Q: What does optB86b-vdW give for an isolated sheet of SbAsTe₃ (C2/m, monoclinic) (1 layer thick)?
A: The electron affinity is 4.41 eV.

Task: estimate the rVV10 result for Ta₉As₂Te₁₆ (P1, triclinic) (large pair separation) (remark: doubtful: the cells may differ in a second way, such as a distortion that only some of them made, so their differences needn't come from the stated change).
Answer: interaction energy of the pair (negative for attraction) 0.152 eV

Task: estimate the DFT-PBEsol result for a (101̄1) slab of SrRu₂O₆ (P3̄1m, trigonal) (10.2 Å thick film).
Answer: surface energy 0.71 J/m²

Q: What does HSE12s give for the (010) surface of Ba2SiO4 (P21/m) (11.4 Å film)?
A: The ionization potential is 6.42 eV.

Q: What does DFT-PBEsol give for Ti₄CoNi₃Si₄ (Pm, monoclinic)?
A: The formation energy is -0.90 eV per atom.

Q: What does r2SCAN+SOC give for the (110) surface of Ge3C2 (Imm2) (11.4 Å film)?
A: The electron affinity is 4.49 eV.

Q: What does DFT-r2SCAN give for AgZn₂GaO₄ (I4̄2m, tetragonal)?
A: The volume is 12.6 Å³ per atom.

Task: estimate the HISS result for the (001) surface of CaScCuSe3 (P21/m) (16.9 Å film).
Answer: calculated band gap 1.71 eV

Task: estimate the PBEsol+D3 result for an I_S center in Mg₂Zn₂STe₃ (Pm, monoclinic) (site fraction 1/4) (remark: doubtful: it includes the strain energy of another functional's geometry).
Answer: substitution energy 1.77 eV

Task: estimate the DFT-r2SCAN result for Hf4Pt3Au (Pm).
Answer: density of states within about 0.4 eV of the Fermi level 0.588 states/eV per atom

Task: estimate the N12-SX result for a (100) slab of Mg₂SnSiP₄ (I4̄, tetragonal) (8.7 Å thick film).
Answer: calculated smallest direct gap 1.668 eV

Q: What does DFT-r2SCAN give for the (0001) surface of Ba3Sr3Ca (P63/m) (13.7 Å film)?
A: The mean distance to the nearest neighbour is 4.192 Å, the distance between the film's outermost nuclei is 10.75 Å and the shortest distance between two atoms is 4.091 Å.

Q: What does DFT-r2SCAN give for Zn₃Sb₂O₆ (P2₁/c, monoclinic)?
A: The volume is 16.3 Å³ per atom.

Task: estimate the OFR2 result for a Se_Te center in Ti₃Te (P1, triclinic) (site fraction 1/8) (remark: doubtful: it includes the strain energy of another functional's geometry).
Answer: substitution energy -0.97 eV

Task: estimate the DFT-HSE06 result for Sc4InGaN6 (Pm).
Answer: calculated widest gap near the Fermi level 1.873 eV and calculated gap between filled and empty levels 1.873 eV

Q: What does HLE16 give for a neutral V_S center (site 6 of 7) in Hf₂Zr₂S₇Se (P3m1, trigonal) (48-site supercell) (remark: doubtful)?
A: The net spin moment of the cell is 1.951 μB.